DFT results

With r2SCAN+U+rVV10, we obtain for F7 Mn1 Rb1 Zr1 (Cmcm, orthorhombic) (remark: the magnetic order is undecided) a net magnetization of 0.00 μB/atom.

Calculations on Ag1 Cu3 P8 (Pc, monoclinic) with r2SCAN yield a net magnetization of 0.00 μB/atom.